{"compound": "ZnS", "space_group": "F4̄3m, no. 216", "system": "decohesion between adjacent (110) planes", "method": "r²SCAN", "remark": "this method missed its lab check; leaves out plastic flow and lattice trapping", "minimum Griffith mode-I fracture toughness over crack-front directions [MPa m^0.5]": 0.323, "Griffith fracture toughness K_Ic (max. over crack front orientations) [MPa m^0.5]": 0.355}
{"compound": "polar orthorhombic (Pca21) ZrO2 with La on 6.25% of the cation sites and compensating vacancies on 1.56% of the O sites", "system": "(001) film at -2% biaxial strain, one quasi-random Zr30La2O63 cell, single domain, axis 1 the long one and 3 along the polarization as counted from fluorite", "method": "PBEsol", "remark": "not checked against measurements", "stiffness matrix element C44 [GPa]": 78, "stiffness matrix element C55 [GPa]": 80, "stiffness matrix element C66 [GPa]": 117}
{"compound": "Al(CH3)3 adsorbed on the bare IrO₂(110) surface", "system": "coverage 0.83 per nm², reacted: split into AlCH3 (on Ir and O), CH3 (on O) and CH3 (on Ir), 2 Al-C bonds opened", "method": "r2SCAN+rVV10", "remark": "this method missed its lab check; the thin slab distorts; counts from the monomer, though the vapour can be largely dimers; other products may be lower", "reactive adsorption energy from the gas (negative if exothermic) [eV]": -5.66}
{"compound": "low quartz (SiO₂)", "system": "substitutional Fe on the Si site (Fe_Si), charge +1, spin 3/2, about C2 symmetry, nucleus: O with 2 Si at 1.60 to 1.63 Å, 4.22 Å from the atom with the most spin, mean of 2 alike, the higher in isotropic coupling's size of 2 such", "method": "PBEsol on HSE06 geometries", "a_iso(¹⁷O) [MHz]": 0.10, "anisotropic ¹⁷O hyperfine coupling constant b (A∥ = a + 2b) [MHz]": 0.42, "¹⁷O quadrupole coupling constant [MHz]": -5.15, "spin density integrated over the atom's Voronoi cell [electrons]": -0.005}
{"compound": "TiAl₃", "space_group": "I4/mmm, no. 139", "system": "substitutional Mo on the Al site (Mo_Al), the lowest of the inequivalent sites", "method": "optB86b-vdW on r2SCAN geometries", "remark": "not checked against measurements", "dissolution energy of Mo with elemental bulk Mo and Al as reference states [eV]": 0.95}
{"compound": "ZnO", "system": "vacancy–Ag defect pair (V_O–Ag_Zn), charge -1, atom: Ag with 3 O at 2.36 Å and 3 Zn at 2.55 to 2.56 Å, part of the defect", "method": "HSE06 ΔSCF on r2SCAN geometries", "remark": "such values missed their lab check, which had only other elements", "Ag 3d core-level binding energy shift relative to substitutional Ag on the Zn site in charge state -1 [eV]": 1.14}
{"compound": "gas-phase reaction LiI → Li + I", "method": "ωB97M-V//PBE0-D3(BJ)", "remark": "not checked against measurements", "enthalpy of bond dissociation at 298 K [kJ mol⁻¹]": 335.1, "reaction free energy at 298 K and 1 bar [kJ mol⁻¹]": 309, "reaction free energy at 500 K and 1 bar [kJ mol⁻¹]": 291, "reaction free energy at 700 K and 1 bar [kJ mol⁻¹]": 273}
{"compound": "gas-phase reaction SnMe3(NiPr2) → SnHMe3 + iPrN=CMe2", "method": "transition-state theory on ωB97M(2)//PBE0-D3(BJ)", "remark": "not checked against measurements", "common logarithm of the unimolecular rate coefficient in the high-pressure limit (s⁻¹), 200 °C": -13.5, "common logarithm of the unimolecular rate coefficient in the high-pressure limit (s⁻¹), 300 °C": -8.9, "common logarithm of the unimolecular rate coefficient in the high-pressure limit (s⁻¹), 400 °C": -5.6}
{"compound": "the aqueous conversion of [Fe(C2H3O3)(H2O)4]²⁺ (octahedral, sextet, ligand bound by 1 alcohol O and 1 carboxyl O, protonated at carboxyl O) to [Fe(C2H4O3)(OH)(H2O)4]²⁺ (octahedral, sextet, ligand bound by 1 carboxyl O, protonated at alcohol O and carboxyl O)", "system": "balanced by liquid water; ligand, in any protonation state: glycolate", "method": "ωB97M-V/SMD//B3LYP-D4 with no outer waters", "remark": "not checked against measurements", "standard Gibbs energy change (ΔG°, 25 °C) [kJ mol⁻¹]": 13.3}
{"compound": "C at the (10-13)[1-210] symmetric tilt grain boundary in hcp Ru", "system": "interstitial, 2.25 solute atoms per nm²", "method": "PBEsol + Landauer transport", "remark": "the same calculation in r2SCAN missed its lab check on pure metals' clean boundaries; may not be converged", "segregation-induced change in GB specific resistance [fΩ m²]": 0.024, "areal resistance [fΩ m²]": 0.344, "mean electron reflectance [%]": 37.6, "specific Landauer conductance (per unit area) [×10¹⁵ S/m²]": 1.091}
{"compound": "InBr3 adsorbed on hydroxylated α-Al2O3(0001), with 15.3 bridging OH per nm²", "system": "coverage 0.73 per nm², intact", "method": "r2SCAN+rVV10", "remark": "not checked against measurements; counts from the monomer, though the vapour can be largely dimers", "binding energy to the surface (negative if bound) [eV]": -2.45}
{"compound": "gas-phase reaction AlMe2(Me-amd) → AlMe2 + Me-amd", "system": "Me-amd: N,N'-dimethylacetamidinato", "method": "r2SCAN-D4//PBE0-D3(BJ)", "remark": "not checked against measurements", "enthalpy of bond dissociation at 298 K [kJ mol⁻¹]": 473.3}
{"compound": "mono-H-terminated Si(100)-(2×1) (one H bonded to each dimer atom)", "system": "etch step (*Si)2(*SiH)SiCl + HCl(g) → (*Si)(*SiH)SiCl2 + *SiH (HCl breaking the Si-Si back bond), 1.18 nm² cell", "method": "ωB97M-V//r2SCAN+rVV10", "remark": "not checked against measurements", "E_ads of the reactant prior to reaction (more negative = stronger binding) [eV]": -0.19}
{"compound": "Ru(EtCp)2 adsorbed on bare rutile TiO2(110)", "system": "coverage 0.87 per nm², intact", "method": "r2SCAN+rVV10", "remark": "not checked against measurements; depends on the slab's thickness", "binding energy to the surface (negative if bound) [eV]": -1.21}
{"compound": "Pca2₁ Hf₀.₅Zr₀.₅O₂ with 3.12% Ca on cation sites, compensated by vacancies on 1.56% of O sites", "system": "clamped to the polar phase's (001) plane at -1% biaxial strain, in its own lowest orientation, one quasi-random Zr16Hf15CaO63 cell", "method": "r2SCAN+rVV10", "volume per cation site [Å³]": 33.23, "σin-plane, mean (+ tensile, − compressive) [GPa]": -4.7}
{"compound": "the reaction SiH3* → SiH2* + H* on Si-terminated CoSi2(111)", "method": "r2SCAN+rVV10//rev-vdW-DF2", "remark": "the same calculation in rev-vdW-DF2 missed its lab check", "transition-state energy relative to the adsorbed reactant [eV]": 0.15}